At the LAK ΔSCF on r2SCAN geometries level, an In atom (neighbours O at 2.10, 2.11, 2.13, 2.16 and 2.19 Å; nearest metal Zn at 3.06 Å; 2.42 Å from the defect) at an O vacancy (charge +2; the missing O was bonded to 3 In and 1 Zn; nearest metals In at 2.4 Å, In at 2.6 Å, Zn at 2.6 Å, In at 2.7 Å and In at 3.3 Å) in amorphous multicomponent oxide with In, Ga and Zn cations in a mole ratio of 4:1:1 (remark: not checked against measurements; a learned potential made the glass; without the cell's charged background, about 0.2 eV higher per unit of positive charge) shows a ΔEB(In 3d) with respect to the pristine-film In average of 0.63 eV.
According to HSE06 ΔSCF on r2SCAN geometries, an In atom (neighbours O at 2.04, 2.06, 2.16 and 2.27 Å; H at 1.80 Å; nearest metal Zn at 2.78 Å; 1.8 Å from the defect) at interstitial H (charge -1; as H on metal; nearest metals In at 1.8 Å, Zn at 1.8 Å, In at 3.0 Å, Zn at 3.1 Å and Zn at 3.2 Å) in amorphous multicomponent oxide with In, Ga and Zn cations in a mole ratio of 2:1:2 (remark: not checked against measurements; a learned potential made the glass; usually not the lowest form at this charge; without the cell's charged background, about 0.2 eV higher per unit of positive charge) has a ΔEB(In 3d) with respect to the pristine-film In average of -0.48 eV.
According to r2SCAN ΔSCF, an In atom (with a share of the trapped electrons; neighbours O at 2.19, 2.22, 2.25 and 2.42 Å; nearest metal In at 2.93 Å; 1.65 Å from the defect) at an O vacancy (charge 0; the missing O was bonded to 2 In and 1 Zn; nearest metals In at 1.6 Å, In at 1.7 Å, Zn at 2.2 Å, Ga at 3.2 Å and Zn at 3.3 Å) in reduced-density amorphous InGaZnO4 (ρ = 5.24 g cm⁻³) (remark: not checked against measurements; a learned potential made the glass) has a ΔEB(In 3d) with respect to the pristine-film In average of 0.08 eV.
According to LAK ΔSCF on r2SCAN geometries, an In atom (with a share of the trapped electrons; neighbours O at 2.07, 2.10 and 2.11 Å; nearest metal In at 2.86 Å; 4.0 Å from the defect) at an O vacancy holding one H (charge -1; as H on metal; the missing O was bonded to 1 In and 2 Ga; nearest metals Ga at 1.9 Å, In at 2.0 Å, Ga at 2.7 Å, Zn at 3.1 Å and Zn at 3.3 Å) in amorphous multicomponent oxide with In, Ga and Zn cations in a mole ratio of 2:1:1 (remark: not checked against measurements; a learned potential made the glass; it may ionize in a larger cell; metals trap two of the electrons, and in HSE06 such forms are almost never as stable as charge +1; without the cell's charged background, about 0.2 eV higher per unit of positive charge) has a ΔEB(In 3d) with respect to the pristine-film In average of -0.56 eV.
According to LAK ΔSCF on r2SCAN geometries, an In atom (neighbours O at 2.09, 2.12, 2.15, 2.20 and 2.32 Å; nearest metal Zn at 2.86 Å; 3.5 Å from the defect) at interstitial H (charge +1; as a hydroxyl; nearest metals Zn at 2.3 Å, Zn at 2.5 Å, Zn at 2.5 Å, In at 2.6 Å and In at 2.7 Å) in amorphous multicomponent oxide with In, Ga and Zn cations in a mole ratio of 3:1:2 (remark: not checked against measurements; a learned potential made the glass; without the cell's charged background, about 0.2 eV higher per unit of positive charge) has a ΔEB(In 3d) with respect to the pristine-film In average of 0.23 eV.
According to LAK ΔSCF on r2SCAN geometries, an In atom (with a share of the trapped electrons; neighbours O at 2.16, 2.20, 2.27 and 2.33 Å; nearest metal In at 2.85 Å; 4.42 Å from the defect) at interstitial H (charge -1; as a hydroxyl; nearest metals In at 2.2 Å, In at 2.4 Å, In at 2.5 Å, In at 3.0 Å and In at 3.4 Å) in am-In2O3 (remark: not checked against measurements; a learned potential made the glass; it may ionize in a larger cell; metals trap two of the electrons, and in HSE06 such forms are almost never as stable as charge +1; without the cell's charged background, about 0.2 eV higher per unit of positive charge) has a ΔEB(In 3d) with respect to the pristine-film In average of -0.44 eV.
At the LAK ΔSCF on r2SCAN geometries level, an In atom (neighbours O at 2.14, 2.17, 2.19, 2.24, 2.25 and 2.36 Å; nearest metal In at 3.13 Å; 2.77 Å from the defect) at interstitial H (charge +1; as a hydroxyl; nearest metals Zn at 2.3 Å, Zn at 2.4 Å, In at 2.4 Å, Zn at 2.4 Å and In at 2.8 Å) in amorphous In-Zn oxide (In:Zn = 1:2) (remark: not checked against measurements; a learned potential made the glass; without the cell's charged background, about 0.2 eV higher per unit of positive charge) shows a ΔEB(In 3d) with respect to the pristine-film In average of 0.37 eV.
At the LAK ΔSCF on r2SCAN geometries level, an In atom (with a share of the trapped electrons; neighbours O at 2.10, 2.19, 2.30, 2.37 and 2.59 Å; nearest metal In at 2.90 Å; 1.7 Å from the defect) at an O vacancy (charge 0; the missing O was bonded to 2 In and 1 Ga; nearest metals In at 1.7 Å, In at 1.8 Å, Ga at 2.2 Å, In at 3.6 Å and Zn at 3.8 Å) in amorphous multicomponent oxide with In, Ga and Zn cations in a mole ratio of 10:1:1 (remark: not checked against measurements; a learned potential made the glass; it may ionize in a larger cell) shows a ΔEB(In 3d) with respect to the pristine-film In average of -0.65 eV.
At the HSE06 ΔSCF level, an In atom (bonded to 5 O at 2.09 to 2.19 Å; 2.6 Å from the defect's centre; 2.4 Å into the amorphous In2O3 from the interface) at an O vacancy with added 2 H (charge +4; 2.1 Å into the amorphous In2O3 from the interface) in a stack of HfO2 on In2O3 (both amorphous) (remark: atoms' shifts narrowly missed their lab check; one small model of the interface; the passivant doesn't stay bonded at the defect) shows a XPS binding-energy shift of In 3d from the same atom's defect-free value of 0.85 eV.
At the LAK ΔSCF on r2SCAN geometries level, an In atom (with a share of the trapped electrons; neighbours O at 2.16, 2.16 and 2.18 Å; nearest metal Zn at 2.70 Å; 1.69 Å from the defect) at an O vacancy (charge 0; the missing O was bonded to 2 In and 2 Zn; nearest metals In at 1.7 Å, Zn at 2.2 Å, In at 2.4 Å, Zn at 2.6 Å and Zn at 3.3 Å) in amorphous In-Zn oxide (In:Zn = 2:1) (remark: not checked against measurements; a learned potential made the glass) shows a ΔEB(In 3d) with respect to the pristine-film In average of -0.14 eV.
At the HSE06 ΔSCF on r2SCAN geometries level, an In atom (with a share of the trapped electrons; neighbours O at 2.23, 2.36 and 2.37 Å; nearest metal Ga at 3.01 Å; 3.85 Å from the defect) at interstitial H (charge -1; as a hydroxyl; nearest metals Ga at 2.4 Å, Ga at 2.5 Å, Ga at 2.5 Å, Ga at 2.7 Å and In at 3.3 Å) in amorphous multicomponent oxide with In, Ga and Zn cations in a mole ratio of 1:3:2 (remark: not checked against measurements; a learned potential made the glass; it may ionize in a larger cell; metals trap two of the electrons, and in HSE06 such forms are almost never as stable as charge +1; without the cell's charged background, about 0.2 eV higher per unit of positive charge) shows a ΔEB(In 3d) with respect to the pristine-film In average of -0.94 eV.
According to HSE06 ΔSCF on r2SCAN geometries, an In atom (with a share of the trapped electrons; neighbours O at 2.08, 2.09, 2.34 and 2.46 Å; nearest metal Ga at 2.62 Å; 2.65 Å from the defect) at interstitial H (charge -1; as a hydroxyl; nearest metals Zn at 2.4 Å, Zn at 2.5 Å, In at 2.6 Å, In at 2.6 Å and In at 2.7 Å) in amorphous multicomponent oxide with In, Ga and Zn cations in a mole ratio of 2:1:3 (remark: not checked against measurements; a learned potential made the glass; metals trap two of the electrons, and in HSE06 such forms are almost never as stable as charge +1; includes a lasting rearrangement of the glass; without the cell's charged background, about 0.2 eV higher per unit of positive charge) has a ΔEB(In 3d) with respect to the pristine-film In average of -0.02 eV.
According to HSE06 ΔSCF on r2SCAN geometries, C on As's site in CuAu-I ordered InGaAs2 (space group P-4m2) (In and Ga in alternate (001) planes (the real alloy is mostly random), charge -1, atom: In with 1 C at 2.26 Å and 3 As at 2.66 to 2.69 Å, 2.3 Å from the defect) (remark: such values missed their lab check, which had only other elements; one k-point can split like atoms by about 0.3 eV) has a change in indium 3d binding energy from its perfect-crystal value of -0.31 eV.
At the HSE06 ΔSCF on r2SCAN geometries level, an In atom (neighbours O at 2.13, 2.13, 2.14 and 2.22 Å; H at 1.75 Å; nearest metal In at 3.31 Å; 1.75 Å from the defect) at interstitial H (charge -1; as H on metal; nearest metals In at 1.8 Å, Ga at 2.7 Å, In at 2.9 Å, Ga at 3.3 Å and Ga at 3.7 Å) in amorphous multicomponent oxide with In, Ga and Zn cations in a mole ratio of 2:2:1 (remark: not checked against measurements; a learned potential made the glass; usually not the lowest form at this charge; includes a lasting rearrangement of the glass; without the cell's charged background, about 0.2 eV higher per unit of positive charge) shows a ΔEB(In 3d) with respect to the pristine-film In average of -0.68 eV.
According to r2SCAN ΔSCF, an In atom (with a share of the trapped electrons; neighbours O at 2.12, 2.13, 2.14 and 2.34 Å; nearest metal In at 3.00 Å; 1.79 Å from the defect) at an O vacancy (charge 0; the missing O was bonded to 3 In; nearest metals In at 1.8 Å, In at 2.2 Å, In at 2.3 Å, In at 2.8 Å and Ga at 3.8 Å) in amorphous oxide of In and Ga in the atomic ratio 3:1 (remark: not checked against measurements; a learned potential made the glass) has a ΔEB(In 3d) with respect to the pristine-film In average of -0.23 eV.
At the HSE06 ΔSCF on r2SCAN geometries level, an In atom (with a share of the trapped electrons; neighbours O at 2.08, 2.20 and 2.32 Å; nearest metal In at 3.14 Å; 1.65 Å from the defect) at an O vacancy (charge 0; the missing O was bonded to 2 In and 1 Ga; nearest metals In at 1.7 Å, In at 1.8 Å, Ga at 2.4 Å, In at 3.0 Å and Ga at 3.4 Å) in amorphous multicomponent oxide with In, Ga and Zn cations in a mole ratio of 3:2:1 (remark: not checked against measurements; a learned potential made the glass) shows a ΔEB(In 3d) with respect to the pristine-film In average of -0.73 eV.